Within r2SCAN, Ni₆Ga₈Al in #148 is found to have a unit cell dimension a of 6.965 Å, a c lattice constant of 14.52 Å, a crystal density of 7.651 g/cm3, an avg. NN distance rNN of 2.418 Å and a shortest interatomic contact of 2.418 Å.